Relaxed structures from a DFT study of interstitial Ag at the 90° Shockley partial in Si (Fd-3m)

They can include metastable forms and reference structures, such as a clean host or a free molecule. Learned potentials proposed many of the starting structures, and made any amorphous part.

The defect in the dipole's cell (AgSi576, charge -3, net moment 1.2 μB), relaxed in r2SCAN:
577
Lattice="18.8433 -18.9121 -0.0004 21.0148 18.9121 -0.0003 0 0 15.3992" pbc="T T T"
Si 16.456 -12.992 0.038
Si 23.084 -12.989 0.039
Si 18.67 -12.203 0.031
Si 25.257 -12.153 0.034
Si 11.925 -9.852 0.025
Si 7.476 -6.654 0.044
Si 9.704 -5.787 0.041
Si 30.712 5.812 0.041
Si 32.948 6.663 0.039
Si 26.254 9.062 0
Si 28.492 9.86 0.029
Si 15.167 12.169 0.033
Si 21.755 12.215 0.032
Si 17.342 12.999 0.038
Si 23.971 13.003 0.041
Si 21.013 -16.15 0.088
Si 16.569 -15.351 0.079
Si 9.698 -3.371 0.061
Si 31.771 -2.854 0.105
Si 5.071 -2.745 0.097
Si 35.381 2.748 0.099
Si 8.652 2.897 0.123
Si 30.734 3.406 0.092
Si 4.345 3.571 0.091
Si 17.247 15.349 0.086
Si 23.874 15.363 0.079
Si 19.423 16.161 0.085
Si 4.743 -0.389 0.24
Si 37.956 -0.393 0.159
Si 2.488 0.404 0.17
Si 35.7 0.391 0.208
Si 31.293 -0.562 0.429
Si 9.1 0.617 0.516
Si 11.363 0.62 1.439
Si 29.025 -0.587 1.456
Si 15.743 -0.403 1.704
Si 26.415 -3.577 1.821
Si 13.144 -3.48 1.825
Si 19.876 -3.543 1.839
Si 28.627 -2.874 1.8
Si 15.439 -2.746 1.825
Si 22.104 -2.731 1.833
Si 22.351 -0.379 1.792
Si 17.993 0.392 1.77
Si 24.588 0.415 1.758
Si 18.286 2.739 1.826
Si 11.782 2.904 1.786
Si 13.997 3.591 1.808
Si 20.515 3.553 1.842
Si 14.059 5.93 1.847
Si 15.284 -9.845 1.924
Si 21.94 -9.842 1.918
Si 28.519 -9.793 1.869
Si 17.514 -9.059 1.914
Si 24.135 -9.031 1.91
Si 30.734 -6.785 1.868
Si 17.544 -6.697 1.877
Si 24.15 -6.688 1.873
Si 13.077 -5.858 1.877
Si 19.772 -5.901 1.872
Si 26.355 -5.916 1.855
Si 24.928 2.755 1.851
Si 27.216 3.507 1.901
Si 20.634 5.911 1.874
Si 27.325 5.88 1.894
Si 16.265 6.7 1.87
Si 22.863 6.707 1.884
Si 9.69 6.802 1.863
Si 16.284 9.044 1.907
Si 22.9 9.069 1.918
Si 11.905 9.811 1.871
Si 18.48 9.853 1.917
Si 25.131 9.855 1.929
Si 17.704 -16.143 2.012
Si 19.899 -15.349 2.007
Si 13.085 -13.026 1.97
Si 19.787 -12.993 1.963
Si 15.312 -12.215 1.957
Si 21.983 -12.196 1.958
Si 10.808 -9.028 1.952
Si 10.823 -6.625 1.954
Si 32.91 -5.967 1.957
Si 6.321 -5.883 1.975
Si 32.847 -3.633 2.017
Si 6.25 -3.51 2.009
Si 34.983 -2.755 2.014
Si 8.47 -2.646 2.021
Si 31.954 2.648 2.027
Si 5.445 2.771 2.026
Si 34.176 3.514 1.998
Si 7.573 3.663 2.034
Si 7.51 5.995 1.965
Si 29.586 6.631 1.96
Si 29.605 9.033 1.955
Si 18.442 12.207 1.957
Si 25.109 12.224 1.96
Si 20.639 13.005 1.963
Si 20.537 15.361 2.003
Si 22.734 16.154 2.011
Si 1.417 -0.397 2.088
Si 39.024 0.408 2.08
Si 34.609 -0.406 2.151
Si 5.812 0.422 2.188
Si 32.314 0.301 2.322
Si 8.091 -0.307 2.376
Si 12.381 -0.308 3.434
Si 27.994 0.309 3.442
Si 25.706 -0.383 3.633
Si 14.669 0.399 3.605
Si 29.636 -3.734 3.743
Si 25.4 -2.73 3.738
Si 12.025 -2.649 3.743
Si 19.055 -0.403 3.708
Si 21.292 0.416 3.72
Si 15.003 2.743 3.726
Si 10.78 3.756 3.736
Si 18.629 -9.844 3.844
Si 25.221 -9.819 3.839
Si 14.157 -9.055 3.845
Si 20.843 -9.047 3.837
Si 27.419 -9.043 3.797
Si 14.187 -6.676 3.807
Si 20.869 -6.688 3.801
Si 27.415 -6.722 3.781
Si 29.634 -6.041 3.778
Si 16.436 -5.907 3.797
Si 23.082 -5.88 3.794
Si 16.537 -3.547 3.758
Si 23.179 -3.524 3.759
Si 18.789 -2.753 3.76
Si 28.378 2.645 3.772
Si 21.592 2.763 3.769
Si 17.223 3.534 3.754
Si 23.844 3.559 3.779
Si 17.33 5.891 3.79
Si 23.966 5.919 3.807
Si 10.784 6.062 3.776
Si 13.004 6.739 3.777
Si 19.542 6.7 3.802
Si 26.216 6.689 3.822
Si 13.003 9.06 3.797
Si 19.574 9.057 3.837
Si 15.199 9.839 3.834
Si 21.788 9.855 3.847
Si 21.016 -16.15 3.938
Si 16.553 -15.352 3.925
Si 16.452 -12.993 3.887
Si 23.085 -12.989 3.889
Si 18.667 -12.203 3.881
Si 25.257 -12.153 3.884
Si 11.921 -9.857 3.875
Si 7.476 -6.654 3.895
Si 9.704 -5.788 3.891
Si 9.698 -3.372 3.911
Si 5.072 -2.745 3.946
Si 35.355 2.754 3.937
Si 30.713 3.371 3.912
Si 4.348 3.571 3.941
Si 30.709 5.787 3.892
Si 32.939 6.656 3.89
Si 26.254 9.066 3.852
Si 28.493 9.86 3.879
Si 15.163 12.175 3.876
Si 21.756 12.215 3.882
Si 17.339 13.005 3.884
Si 23.971 13.003 3.89
Si 17.238 15.358 3.931
Si 23.876 15.362 3.928
Si 19.417 16.163 3.933
Si 31.767 -2.874 3.96
Si 37.945 -0.39 4.006
Si 2.491 0.405 4.017
Si 8.653 2.897 3.972
Si 4.745 -0.389 4.089
Si 35.684 0.398 4.058
Si 31.301 -0.593 4.328
Si 9.101 0.618 4.366
Si 29.04 -0.596 5.298
Si 11.363 0.62 5.29
Si 28.636 -2.883 5.647
Si 15.736 -0.403 5.556
Si 22.385 -0.379 5.629
Si 17.986 0.394 5.624
Si 24.639 0.412 5.58
Si 11.781 2.904 5.637
Si 28.519 -9.793 5.719
Si 30.731 -6.779 5.714
Si 17.546 -6.696 5.727
Si 24.153 -6.684 5.722
Si 13.076 -5.86 5.728
Si 19.775 -5.9 5.721
Si 26.359 -5.912 5.703
Si 26.419 -3.572 5.668
Si 13.143 -3.481 5.676
Si 19.881 -3.542 5.687
Si 15.436 -2.747 5.676
Si 22.113 -2.729 5.681
Si 18.284 2.741 5.679
Si 24.958 2.754 5.689
Si 27.258 3.484 5.696
Si 13.996 3.59 5.659
Si 20.512 3.556 5.694
Si 14.058 5.93 5.698
Si 20.633 5.912 5.725
Si 27.333 5.863 5.736
Si 16.264 6.701 5.717
Si 22.862 6.71 5.735
Si 9.69 6.801 5.713
Si 11.903 9.815 5.718
Si 13.084 -13.025 5.819
Si 19.787 -12.993 5.811
Si 15.311 -12.215 5.806
Si 21.984 -12.195 5.807
Si 15.285 -9.845 5.773
Si 21.941 -9.84 5.767
Si 17.515 -9.058 5.764
Si 10.808 -9.029 5.802
Si 24.137 -9.029 5.759
Si 10.823 -6.626 5.804
Si 32.912 -5.974 5.808
Si 6.321 -5.88 5.824
Si 7.511 5.995 5.815
Si 29.59 6.626 5.806
Si 16.283 9.045 5.753
Si 29.606 9.03 5.804
Si 22.9 9.07 5.768
Si 18.479 9.855 5.765
Si 25.13 9.857 5.78
Si 18.441 12.21 5.802
Si 25.109 12.226 5.811
Si 20.639 13.006 5.81
Si 20.537 15.361 5.849
Si 17.699 -16.143 5.854
Si 19.896 -15.349 5.853
Si 32.85 -3.642 5.871
Si 6.251 -3.509 5.858
Si 34.984 -2.756 5.866
Si 8.47 -2.646 5.871
Si 1.418 -0.396 5.933
Si 39.025 0.41 5.922
Si 31.949 2.651 5.868
Si 5.448 2.77 5.875
Si 34.172 3.516 5.851
Si 7.575 3.664 5.884
Si 22.734 16.155 5.858
Si 34.622 -0.406 6.01
Si 5.814 0.422 6.036
Si 8.091 -0.307 6.225
Si 32.335 0.31 6.193
Si 12.378 -0.307 7.284
Si 28.025 0.31 7.303
Si 25.727 -0.383 7.478
Si 14.665 0.4 7.456
Si 27.42 -9.04 7.646
Si 27.417 -6.718 7.631
Si 29.637 -6.039 7.629
Si 16.438 -5.907 7.646
Si 23.085 -5.878 7.643
Si 29.642 -3.732 7.597
Si 16.539 -3.546 7.606
Si 23.186 -3.521 7.608
Si 18.793 -2.751 7.608
Si 25.409 -2.729 7.589
Si 12.023 -2.649 7.593
Si 19.067 -0.403 7.551
Si 21.31 0.414 7.555
Si 15.001 2.744 7.577
Si 28.388 2.652 7.606
Si 21.604 2.762 7.611
Si 17.22 3.538 7.604
Si 23.859 3.557 7.616
Si 10.78 3.756 7.587
Si 17.328 5.895 7.64
Si 10.783 6.062 7.627
Si 13.003 6.74 7.627
Si 13.002 9.062 7.645
Si 16.455 -12.992 7.735
Si 23.086 -12.988 7.737
Si 18.67 -12.202 7.73
Si 25.258 -12.152 7.734
Si 11.922 -9.856 7.725
Si 18.631 -9.843 7.693
Si 25.223 -9.817 7.688
Si 14.159 -9.054 7.694
Si 20.845 -9.045 7.687
Si 7.476 -6.653 7.743
Si 14.189 -6.675 7.657
Si 20.872 -6.687 7.65
Si 9.704 -5.787 7.74
Si 30.713 5.789 7.742
Si 23.97 5.917 7.653
Si 19.541 6.702 7.651
Si 26.222 6.683 7.663
Si 32.942 6.658 7.74
Si 19.573 9.06 7.685
Si 26.256 9.062 7.699
Si 15.202 9.832 7.682
Si 21.787 9.857 7.696
Si 28.492 9.863 7.726
Si 15.169 12.165 7.723
Si 21.756 12.215 7.731
Si 17.342 13.003 7.733
Si 23.971 13.004 7.74
Si 21.018 -16.149 7.783
Si 16.559 -15.351 7.771
Si 9.697 -3.371 7.761
Si 31.776 -2.879 7.812
Si 5.072 -2.745 7.795
Si 35.363 2.755 7.782
Si 8.652 2.897 7.823
Si 30.722 3.372 7.763
Si 4.349 3.571 7.788
Si 17.245 15.355 7.779
Si 23.875 15.363 7.777
Si 19.422 16.163 7.781
Si 4.746 -0.389 7.936
Si 37.96 -0.39 7.851
Si 2.493 0.405 7.863
Si 35.707 0.401 7.906
Si 31.33 -0.597 8.19
Si 9.099 0.617 8.217
Si 11.361 0.62 9.14
Si 29.065 -0.595 9.164
Si 15.742 -0.402 9.403
Si 24.639 0.414 9.419
Si 26.427 -3.568 9.521
Si 13.144 -3.479 9.524
Si 19.883 -3.541 9.536
Si 28.646 -2.879 9.504
Si 15.438 -2.745 9.524
Si 22.115 -2.728 9.529
Si 22.385 -0.379 9.473
Si 17.993 0.393 9.467
Si 18.286 2.741 9.523
Si 24.958 2.755 9.536
Si 11.781 2.904 9.488
Si 27.256 3.494 9.526
Si 13.995 3.592 9.509
Si 20.516 3.554 9.536
Si 14.057 5.932 9.547
Si 15.287 -9.844 9.623
Si 21.943 -9.838 9.616
Si 28.519 -9.792 9.569
Si 17.516 -9.057 9.613
Si 24.139 -9.027 9.608
Si 30.733 -6.779 9.564
Si 17.547 -6.695 9.576
Si 24.156 -6.682 9.572
Si 13.077 -5.857 9.576
Si 19.776 -5.899 9.571
Si 26.362 -5.909 9.553
Si 20.634 5.912 9.572
Si 27.335 5.871 9.584
Si 29.591 6.637 9.649
Si 16.263 6.702 9.569
Si 22.864 6.708 9.581
Si 9.689 6.802 9.563
Si 16.283 9.047 9.606
Si 22.9 9.069 9.616
Si 11.903 9.815 9.569
Si 18.48 9.853 9.615
Si 25.131 9.855 9.626
Si 17.712 -16.142 9.697
Si 19.905 -15.347 9.699
Si 13.09 -13.024 9.668
Si 19.79 -12.991 9.659
Si 15.315 -12.214 9.655
Si 21.986 -12.193 9.656
Si 10.809 -9.026 9.651
Si 10.823 -6.623 9.654
Si 32.919 -5.986 9.653
Si 6.32 -5.882 9.674
Si 32.866 -3.661 9.712
Si 6.25 -3.51 9.709
Si 34.993 -2.759 9.713
Si 8.47 -2.646 9.721
Si 31.969 2.641 9.71
Si 5.444 2.771 9.725
Si 34.185 3.516 9.696
Si 7.573 3.664 9.734
Si 7.51 5.996 9.665
Si 29.606 9.037 9.65
Si 18.443 12.207 9.651
Si 25.109 12.224 9.659
Si 20.641 13.005 9.661
Si 20.539 15.36 9.699
Si 22.736 16.155 9.708
Si 1.426 -0.396 9.78
Si 34.647 -0.407 9.85
Si 39.041 0.412 9.767
Si 5.81 0.422 9.887
Si 32.37 0.304 10.047
Si 8.089 -0.307 10.076
Si 12.381 -0.307 11.134
Si 27.991 0.301 11.135
Si 25.706 -0.382 11.326
Si 14.669 0.399 11.304
Si 29.664 -3.731 11.447
Si 25.406 -2.728 11.437
Si 12.024 -2.649 11.442
Si 19.066 -0.402 11.397
Si 21.308 0.414 11.402
Si 15.004 2.743 11.425
Si 10.779 3.756 11.437
Si 18.633 -9.841 11.543
Si 25.223 -9.816 11.538
Si 14.162 -9.05 11.543
Si 20.846 -9.044 11.536
Si 27.42 -9.038 11.497
Si 14.19 -6.672 11.506
Si 20.872 -6.687 11.5
Si 27.419 -6.716 11.482
Si 29.64 -6.038 11.48
Si 16.439 -5.905 11.495
Si 23.084 -5.878 11.493
Si 16.54 -3.545 11.455
Si 23.184 -3.522 11.458
Si 18.793 -2.751 11.456
Si 28.367 2.658 11.455
Si 21.599 2.762 11.458
Si 17.224 3.536 11.452
Si 23.852 3.557 11.461
Si 17.33 5.893 11.489
Si 23.969 5.917 11.502
Si 10.783 6.063 11.476
Si 13.003 6.74 11.477
Si 19.543 6.701 11.501
Si 26.22 6.685 11.512
Si 13.002 9.062 11.495
Si 19.574 9.059 11.536
Si 26.255 9.063 11.547
Si 15.201 9.837 11.536
Si 21.788 9.855 11.546
Si 21.014 -16.149 11.636
Si 16.578 -15.349 11.615
Si 16.46 -12.99 11.583
Si 23.086 -12.988 11.588
Si 18.673 -12.2 11.579
Si 25.258 -12.151 11.584
Si 11.926 -9.85 11.575
Si 7.476 -6.653 11.594
Si 9.704 -5.787 11.591
Si 9.698 -3.371 11.611
Si 5.071 -2.745 11.646
Si 35.392 2.751 11.615
Si 30.764 3.409 11.597
Si 4.346 3.571 11.64
Si 30.716 5.817 11.586
Si 32.95 6.666 11.587
Si 28.492 9.861 11.576
Si 15.167 12.171 11.58
Si 21.755 12.215 11.581
Si 17.344 12.998 11.582
Si 23.971 13.003 11.59
Si 17.25 15.347 11.625
Si 23.875 15.362 11.628
Si 19.426 16.161 11.63
Si 31.809 -2.894 11.651
Si 37.977 -0.39 11.694
Si 2.488 0.405 11.717
Si 35.732 0.397 11.745
Si 8.651 2.897 11.672
Si 4.743 -0.389 11.789
Si 31.343 -0.618 12.005
Si 9.099 0.617 12.066
Si 28.991 -0.643 13.001
Si 11.362 0.619 12.99
Si 15.742 -0.403 13.252
Si 22.374 -0.381 13.324
Si 17.995 0.394 13.317
Si 24.622 0.409 13.274
Si 11.781 2.904 13.336
Si 28.52 -9.792 13.419
Si 30.735 -6.779 13.416
Si 17.548 -6.693 13.425
Si 24.152 -6.683 13.423
Si 13.077 -5.858 13.427
Si 19.776 -5.899 13.42
Si 26.36 -5.909 13.404
Si 26.417 -3.566 13.374
Si 13.144 -3.48 13.375
Si 19.88 -3.541 13.385
Si 28.652 -2.927 13.368
Si 15.438 -2.746 13.374
Si 22.109 -2.73 13.379
Si 18.289 2.741 13.374
Si 24.935 2.753 13.385
Si 27.218 3.498 13.394
Si 13.997 3.59 13.358
Si 20.518 3.554 13.388
Si 14.058 5.93 13.397
Si 20.634 5.911 13.422
Si 27.326 5.872 13.435
Si 16.264 6.701 13.419
Si 22.864 6.707 13.431
Si 9.69 6.802 13.413
Si 11.904 9.816 13.419
Si 13.104 -12.999 13.516
Si 19.787 -12.993 13.511
Si 15.328 -12.202 13.505
Si 21.984 -12.194 13.507
Si 15.292 -9.835 13.472
Si 21.942 -9.84 13.466
Si 17.52 -9.053 13.463
Si 10.808 -9.027 13.501
Si 24.137 -9.028 13.458
Si 10.823 -6.625 13.503
Si 32.917 -5.975 13.514
Si 6.321 -5.882 13.524
Si 34.281 3.552 13.542
Si 7.51 5.996 13.515
Si 29.587 6.631 13.503
Si 16.283 9.046 13.456
Si 29.605 9.034 13.503
Si 22.901 9.069 13.467
Si 18.48 9.854 13.466
Si 25.131 9.854 13.477
Si 18.441 12.208 13.505
Si 25.109 12.224 13.51
Si 20.64 13.005 13.512
Si 17.703 -16.143 13.555
Si 19.898 -15.349 13.553
Si 32.864 -3.644 13.579
Si 6.25 -3.51 13.559
Si 35.005 -2.773 13.562
Si 8.469 -2.646 13.571
Si 1.419 -0.396 13.636
Si 39.028 0.408 13.627
Ag 29.824 1.613 13.621
Si 32.077 2.71 13.583
Si 5.444 2.771 13.576
Si 7.572 3.664 13.585
Si 20.537 15.361 13.551
Si 22.735 16.155 13.56
Si 34.681 -0.427 13.681
Si 5.81 0.422 13.738
Si 8.089 -0.307 13.926
Si 32.416 0.31 13.865
Si 12.381 -0.307 14.982
Si 27.87 0.279 15.047
Si 25.612 -0.407 15.216
Si 14.671 0.4 15.154
Si 27.419 -9.041 15.346
Si 27.416 -6.719 15.332
Si 29.639 -6.05 15.334
Si 16.439 -5.905 15.346
Si 23.074 -5.889 15.344
Si 29.653 -3.745 15.319
Si 16.539 -3.545 15.305
Si 23.165 -3.537 15.309
Si 18.793 -2.751 15.307
Si 25.379 -2.749 15.295
Si 12.024 -2.65 15.292
Si 19.065 -0.403 15.25
Si 21.305 0.414 15.256
Si 15.005 2.743 15.275
Si 21.598 2.761 15.313
Si 17.225 3.536 15.302
Si 23.85 3.557 15.32
Si 10.78 3.756 15.286
Si 17.33 5.893 15.339
Si 10.784 6.062 15.326
Si 13.003 6.739 15.326
Si 13.003 9.061 15.345
Si 18.629 -9.845 15.394
Si 25.221 -9.818 15.388
Si 14.161 -9.051 15.394
Si 20.842 -9.05 15.387
Si 14.19 -6.673 15.356
Si 20.864 -6.693 15.35
Si 28.278 2.673 15.365
Si 23.966 5.916 15.354
Si 19.543 6.701 15.351
Si 26.217 6.684 15.365
Si 19.574 9.059 15.387
Si 15.201 9.834 15.387
Si 21.788 9.855 15.396
